First-principles data

| Crystal | Symmetry | Method | Result |
|---|---|---|---|
| Ba2Pd6InP | R-3m, no. 166 | r2SCAN | mean atomic volume 22.3 Å³/atom |
| SrCaZn2 | Fm-3m | r2SCAN | average Bader volume of Sr 20.9 Å³; average Bader volume of Ca 16.5 Å³; average Bader volume of Zn 35.1 Å³ |